Simulation summary

1. amorphous oxide with a metal composition of In:Ga:Zn = 5:1:6, H atom (of a hydroxyl; nearest O at 0.974 and 2.27 Å; its O has Zn at 2.05 Å (which has 4 O), In at 2.15 Å (4 O), Zn at 2.24 Å (5 O)) at interstitial H (charge -1; as a hydroxyl; nearest metals Zn at 2.4 Å, Zn at 2.5 Å, In at 2.5 Å, Zn at 2.5 Å and In at 2.9 Å): HSE06 on r²SCAN geometries (remark: such values missed their lab check, which had only other elements; a learned potential made the glass; metals trap two of the electrons, and in HSE06 such forms are almost never as stable as charge +1; includes a lasting rearrangement of the glass) C_Q(²H) 0.273 MHz, electric field gradient asymmetry parameter 0.04
2. amorphous In-Ga-Zn oxide (In:Ga:Zn = 2:2:1), O atom (bonded to 1 In, 1 Ga and 1 Zn; 3.44 Å from the defect) at interstitial H (charge -1; as H on metal; nearest metals In at 1.8 Å, Ga at 1.9 Å, Zn at 3.3 Å, In at 3.4 Å and In at 3.4 Å): DFT (r2SCAN) (remark: not checked against measurements; a learned potential made the glass; usually not the lowest form at this charge; includes a lasting rearrangement of the glass; without the cell's charged background, about 0.2 eV higher per unit of positive charge; with the core hole its sign may differ) initial-state oxygen 1s core-electron binding energy minus its mean value in the film without defects -0.44 eV, initial-state O 1s core-level binding energy shift relative to the same atom in the defect-free structure -0.03 eV
3. surface-hydroxylated m-ZrO2(-111) (4.5 OH_br/nm²), surface O atom (bonded to 2 H and Zr; donating an H bond to S; 0.5 Å above the adsorbate-free surface's top heavy atom) beside reacted BuSH (split into C4H9S (on Zr) and H (on O)), surface coverage 0.75 nm⁻²: r²SCAN ΔSCF on r²SCAN+rVV10 geometries (remark: its lab check passed, but had no case like this; other products may be lower) EB(O 1s) (adsorbate-free surface E_vac = 0, calibrated to one experimental line) 537.91 eV, EB(O 1s) − EB(substrate O 1s) 3.25 eV, initial-state contribution to the O 1s core-level shift relative to the substrate peak 1.66 eV, final-state (screening) contribution to the O 1s binding energy shift from the substrate line 1.59 eV
4. CaGeO3 with the perovskite structure, cell and ions fully relaxed at 0 GPa, Pnma: DFT (PBEsol) (remark: not checked against measurements) min. optical phonon freq. at Γ (20 atoms/cell, no NAC) 142 cm-1, frequency of the highest zone-center optical mode (20 atoms per cell, no LO/TO splitting) 748 cm-1
5. rutile GeO2 (No. 136), Si at the Ge position complexed with interstitial H (Si_Ge–H_i), in the q = +1 charge state: DFT (r2SCAN) (remark: such values missed their lab check) ΔEB(Ge 2p) w.r.t. perfect bulk (initial-state approx., 1 atom, 3.0 Å from defect center) 0.35 eV, initial-state chemical shift of the O 1s binding energy with respect to the defect-free host, averaged over 2 atoms located 3.1 Å from the center of the defect 0.38 eV, ΔEB(Ge 2p) w.r.t. perfect bulk (initial-state approx., 1 atom, 3.6 Å from defect center) 0.35 eV, ΔEB(O 1s) w.r.t. perfect bulk (initial-state approx., 1 atom, 3.6 Å from defect center) 0.55 eV, initial-state chemical shift of the O 1s binding energy with respect to the defect-free host, averaged over 2 atoms located 3.7 Å from the center of the defect 0.42 eV
6. wurtzite AlN with Ca on 16.7% of the cation sites and Ti on 16.7% of the cation sites, stress-free, one quasi-random Al32Ca8Ti8N48 cell: r²SCAN+rVV10 static dielectric constant perpendicular to c at fixed strain 10.16, ε∥(0) for E ∥ c at fixed strain 12.68
7. gas-phase EI fragmentation pathway Nb(SiH3)Cl4 + e⁻ → Nb(SiH3)Cl3 + Cl⁺ + 2e⁻: ωB97M-V//ωB97X-D3(BJ) (remark: not checked against measurements) reaction threshold energy from thermochemistry at 0 K 16.23 eV
8. bare TiN(100) versus amorphous SiO2 with 4.1 OH per nm², initial uptake of TiI4 with no inhibitor, precursor at 10 Pa: transition-state theory on r²SCAN+rVV10 (no better than guessing on published processes) (remark: this method missed its lab check on sticking probabilities; first steps on ideal surfaces, not a film's selectivity; one patch of a glass that a learned potential made; the slab has a lower form; this approach missed its lab check on selectivity; uptake on SiO2 may be too low; uptake on TiN(100) may be too high) lg of the uptake rate on TiN(100) relative to that on SiO2, at 250 °C 2.6, lg of the uptake rate on TiN(100) relative to that on SiO2, at 400 °C 3.3, lg of the uptake rate on TiN(100) relative to that on SiO2, at 550 °C 3.7